Simulation summary

La3Ga4 (space group Immm) | HSE06 hybrid DFT | formation energy: -0.75 eV/atom